{"compound": "MgCdZnS3", "space_group": "No. 156", "method": "WC", "average electron effective mass [m₀]": 0.17}